Crystal  Space group  Case  Method  Remark  Result
wurtzite AlN  P63mc  Hf on Al's site next to Sc on Al's site, charge 0, spin 1/2, about C1 symmetry, nucleus: Al with 4 N at 1.88 to 1.89 Å, 5.32 Å from the atom with the most spin  DFT-HSE06  -  quadrupole coupling eQVzz/h of ²⁷Al 1.79 MHz; field-gradient asymmetry η 0.57; net spin on the atom (in its Voronoi cell) 0.005 electrons; net s spin on the atom (in its PAW sphere) 0.002 electrons; net p spin on the atom (in its PAW sphere) 0.002 electrons
diamond cubic Si  Fd-3m  Sb on Si's site next to Te on Si's site, net spin 1 μB at charge +2 and 0 μB at charge +1  DFT-r2SCAN  it has rearranged away from the named sites; the pair isn't bound at some charges; one vibration describes it poorly; such barriers missed their lab check, and real ones can be far lower  classical capture barrier from the configuration-coordinate curves (hole capture at charge +1) 0.14 eV
bare monoclinic HfO2(001)  -  surface Hf atom (bonded to 6 O, and to O of the adsorbate; 1.2 Å below the adsorbate-free surface's top heavy atom) beside intact adsorbed HCOOH, coverage 0.95 per nm²  r²SCAN ΔSCF on r²SCAN+rVV10 geometries  its lab check passed, but had no case like this; the surface is metastable, as it has a lower form; at best metastable, as a reacted form is lower; a bond of the surface opens; less sure for a transition metal in a compound  core-level Hf 4f7/2 binding-energy shift (relative to the substrate's own line) 0.15 eV; initial-state part of the Hf 4f7/2 shift (relative to the substrate's own line) -0.05 eV; final-state (screening) part of the Hf 4f7/2 shift (relative to the substrate's own line) 0.20 eV
beta-Ga2O3  C2/m  C on O's site next to Ge on Ga's site, charge 0, spin 1/2, on the Ga site with 4 O at a mean 1.84 Å and the O site with 3 Ga at a mean 1.87 Å, about C1 symmetry, nucleus: O with 1 Ge at 1.79 Å and 2 Ga at 1.98 to 2.03 Å, 2.97 Å from the atom with the most spin  PBEsol on HSE06 geometries  the sign means little, as η is near 1  quadrupole coupling eQVzz/h of ¹⁷O 5.41 MHz
aqueous equilibrium [Cu(NH2OH)2]⁺ + NH2OH ⇌ [Cu(NH2OH)3]⁺  -  ligand, in any protonation state: hydroxylamine  ωB97M-V/SMD//B3LYP-D4 with 12 explicit outer waters  this method missed its lab check; the method's mean absolute error on like measurements is 2.5 log units; a species may have a lower form  log10 of the binding constant at 25 °C 0.6; standard Gibbs energy of reaction at 25 °C -3.3 kJ/mol
Al,Ta-codoped polar orthorhombic HfO2 (Pca2₁) with 6.25% Al and 6.25% Ta on the cation sites  -  (001)-oriented film at 0% epitaxial strain, biaxial, one Hf28Al2Ta2O64 special quasirandom structure, uniform switching in which polar layers become spacers and vice versa  r²SCAN+rVV10  not checked against measurements  switching barrier 50.0 meV per formula unit; energy of the reversed state relative to the start, with the dopants left in place 9.4 meV per formula unit; spontaneous polarization (half the charge switched along c) 48.9 μC/cm²
4H-SiC  -  pair made of a Si vacancy and a S-for-C substitution, hk configuration, C(h) and Si(k) sites, total magnetic moment 2 μ_B for q = 0 and 1 μ_B for q = -1  DFT-HSE06  the spin is unsure; such values missed their lab check  relaxation energy (charge 0, from the geometry of charge -1) 0.34 eV; Huang Rhys factor (charge 0, from the geometry of charge -1) 4.9; effective phonon energy (charge 0, along the 0/-1 configuration coordinate) 60 meV; relaxation energy (charge -1, from the geometry of charge 0) 0.34 eV; Huang Rhys factor (charge -1, from the geometry of charge 0) 4.7; effective phonon energy (charge -1, along the 0/-1 configuration coordinate) 63 meV
amorphous In-Ga-Zn-O (In:Ga:Zn = 1:1:2)  -  Zn atom (bonded to 4 O; 3.77 Å from the defect) at an O vacancy with one H 3.7 Å away (charge -1; as H on metal; the missing O was bonded to 2 Ga and 1 Zn; the metals nearest to the vacant site are Zn at 1.4 Å, In at 1.9 Å, Zn at 2.3 Å, Ga at 3.0 Å and Zn at 3.3 Å)  HSE06 on r²SCAN geometries  such values missed their lab check; a learned potential made the glass; metals trap two of the electrons, and in HSE06 such forms are almost never as stable as charge +1  quadrupole coupling C_Q of ⁶⁷Zn 25.0 MHz
HF attack on a Ge(SiH3)3-OH cluster representing SiGe with Ge–O bond rupture in aqueous medium  -  adduct-free direct pathway, 1 M etchant, 3 added explicit waters  ωB97M-V/SMD//B3LYP-D4  this method missed its lab check  Gibbs energy barrier at 25 °C (largest rise from the reactants or any minimum reached first) 70.4 kJ/mol; log10 of the Eyring rate per bond in s⁻¹ (25 °C, 1 mol/L of etchant) 0.5; log10 of the second-order Eyring rate constant per bond in L mol⁻¹ s⁻¹ (25 °C, dilute limit) 0.5
Zn at an Ti site in a-Ti42C17N41  -  site average  PBEsol on r²SCAN geometries  not checked against measurements; a learned potential made the glass; some hops differ from the host atom's; sites were chosen for an easy hop of the host's atom  binding energy to a neighbouring Ti vacancy (positive if they attract) 0.19 eV
C  Fd-3m  substitutional Mo, charge 0, spin 1, about Td symmetry, nucleus: C with 4 C at 1.53 to 1.55 Å, 4.38 Å from the atom with the most spin, mean of 12 alike  DD-PBE0 on HSE06 geometries  -  isotropic ¹³C hyperfine coupling a 0.69 MHz; axial ¹³C hyperfine coupling b (A∥ = a + 2b) 0.22 MHz; net spin on the atom (in its Voronoi cell) 0.000 electrons
freestanding rutile-type GeO2 (P42/mnm) nanosheet with (110) faces and a thickness of 4 cation layers  -  2×1 surface unit cell, area 36 Å², NH3 adsorbed on both sides, 2 on each  r²SCAN on r²SCAN+rVV10 geometries  not checked against measurements; sensitive to the arrangement of H  magnitude of the difference between its faces' vacuum levels 0.00 eV
reaction H2* → 2 H* on C-precovered (10.0 nm⁻²), Al-terminated Al3Ta(110)  -  A = 1.4 nm²  harmonic transition-state theory on r²SCAN+rVV10//rev-vdW-DF2  the same calculation in rev-vdW-DF2 missed its lab check on clean surfaces' barriers; the surface itself rearranges; the layer rearranges into a lower form than its reference; counts from the reactant's rearranged layer; may include a further rebuilding of the surface; a lower path may have been missed  log10 of the forward rate constant in s⁻¹ (200 °C) 6.7; log10 of the forward rate constant in s⁻¹ (300 °C) 7.2; log10 of the forward rate constant in s⁻¹ (400 °C) 7.5
bare (100) face of TiN  -  B atom (in BCl2; bonded to 2 Cl, and to N and Ti of the surface) of the adsorbed product of the step BCl3 → BCl2* + Cl*, surface concentration Γ = 0.86 nm⁻²  PBEsol ΔSCF on r²SCAN+rVV10 geometries  its lab check passed, but had no case like this; the product may have lower forms  core-level B 1s binding energy (from the Fermi level, calibrated to one measured line) 190.70 eV
hexagonal La2O3  P-3m1  interstitial Mn  r²SCAN with HSE06 band edges  a lower state may be missing; less sure for a partly filled d or f shell; r2SCAN misplaces the host's 4f levels; an unsure finite-size correction; the host's gap may be too narrow  transition level above valence band (+4/+3) 1.45 eV; transition level below conduction band (+4/+3) 3.83 eV
amorphous In-Ga-O with In:Ga = 2:1  -  O atom (bonded to 2 In and 2 Ga; 2.64 Å from the defect) at an O vacancy (charge +2; the missing O was bonded to 3 Ga; nearest metals Ga at 2.2 Å, Ga at 2.5 Å, Ga at 2.6 Å, Ga at 2.8 Å and Ga at 3.1 Å)  LAK on r²SCAN geometries  such values missed their lab check; a learned potential made the glass; the structure isn't a minimum in HSE06  quadrupole coupling C_Q of ¹⁷O 2.77 MHz